Computed values

Calculations on MnRuO4 (#109) with r²SCAN+U yield a maximum altermagnetic spin splitting of 0.45 eV, an avg. altermagnetic splitting ΔE_avg of 0.127 eV and an energy by which the lowest altermagnetic ordering is favored over its best non-AM competitor of 1.2 meV per magnetic atom.
With r²SCAN+rVV10, we obtain for Hg2TeSe (#10) a net magnetic moment μ of 0.00 μ_B/atom.